[DFT (LDA)] CaMgTl2I6 in Pm: formation energy = -1.33 eV/atom
[AM05] Ti3Sn in Cmcm, #63 (remark: doubtful: it includes the strain energy of another functional's geometry): formation energy = -0.34 eV/atom
[hybrid DFT (HSE06)] CuIn4P4Se in R3m: formation energy = -0.26 eV/atom
[DFT (r2SCAN)] chalcopyrite In0.5Ga0.5P: formation energy = -0.43 eV/atom
[optB88-vdW] In5N4P in R3m, #160 (remark: doubtful: it includes the strain energy of another functional's geometry): formation energy = 0.04 eV/atom
[DFT-PBEsol] MgBe2ZnSeS3 in Cm: formation energy = -0.99 eV/atom
[vdW-DF3-opt2] ordered Sn0.25Si0.375Ge0.375 in Pm, #6: formation energy = 0.10 eV/atom
[DFT (LDA)] V4C2PS in P-6m2 (remark: doubtful: it includes the strain energy of another functional's geometry): formation energy = -0.88 eV/atom
[DFT (LDA)] HfTiPtSe6 in P3m1, #156 (remark: doubtful: it includes the strain energy of another functional's geometry): formation energy = -0.93 eV/atom
[hybrid DFT (HSE06)] Mg3Cd3S4Te2 in P3m1, #156: formation energy = -0.98 eV/atom
[PET-OMAD-S (machine-learned potential)] CdAgBi in P6_3mc, #186: formation energy = 0.09 eV/atom
[SCAN+rVV10] ordered W0.25Mo0.75SeTe in P3m1, #156: formation energy = -0.41 eV/atom
[hybrid DFT (HSE06)] Cd3BeS2Se2 in R3m, #160: formation energy = -0.76 eV/atom
[PET-OMat-S (machine-learned potential)] Sc9Ni2Pd in Immm, #71: formation energy = -0.30 eV/atom
[hybrid DFT (HSE06)] Al3BN4 in P-43m, #215: formation energy = -1.21 eV/atom
[MACE-MPA-0 (machine-learned potential)] ordered Ba0.75Sr0.25 in I4/mmm, #139: formation energy = 0.01 eV/atom